MACE-MPA-0 (machine-learned potential) predicts that AlGa (space group #166) has a relative energy vs. the Amm2 polymorph of -21.10 meV atom⁻¹.
DFT-r2SCAN gives GeSn (space group #194) (remark: doubtful) a relative energy vs. the Amm2 polymorph of 19.26 meV atom⁻¹.
RPA@r2SCAN gives SSn2Te (space group #123) a relative energy vs. the Amm2 polymorph of 59.07 meV atom⁻¹.
WC predicts that Ca2BiTaO6 (space group C2/m) (remark: doubtful: it includes the strain energy of another functional's geometry) has a relative energy vs. the Amm2 polymorph of -131.8 meV atom⁻¹.
DFT-PBEsol gives S2SnSr (space group #166) a relative energy vs. the Amm2 polymorph of 40.24 meV atom⁻¹, a harmonic mean of the directional hole effective masses of 0.331 m_e, a Hill shear modulus of 30.88 GPa, an aggregate Young's modulus Y (VRH) of 78.48 GPa and a Poisson's ratio (Voigt–Reuss–Hill average) of 0.271.
DFT-r2SCAN gives KLaHf2O6 (space group Amm2) (started as Cm) a relative energy vs. the Amm2 polymorph of 0.00 meV atom⁻¹.
optB88-vdW predicts that LaAuCu2 (space group R3m) (remark: doubtful: it includes the strain energy of another functional's geometry) has a relative energy vs. the Amm2 polymorph of 44.00 meV atom⁻¹.
DFT-r2SCAN predicts that FePdNi (space group Cmcm) (remark: doubtful: it includes the strain energy of another functional's geometry) has a relative energy vs. the Amm2 polymorph of 4.55 meV atom⁻¹.
DFT-HSE06 predicts that L11 silver antimony telluride (remark: doubtful: it includes the strain energy of another functional's geometry) has a relative energy vs. the Amm2 polymorph of -120.3 meV atom⁻¹.
rigid-ion Morse (force field) gives tetragonal barium titanate (space group #99) a relative energy vs. the Amm2 polymorph of 0.00 meV atom⁻¹.
DFT (LDA) predicts that HgSeSnTe (space group #123) (remark: doubtful: it includes the strain energy of another functional's geometry) has a relative energy vs. the Amm2 polymorph of -113.4 meV atom⁻¹.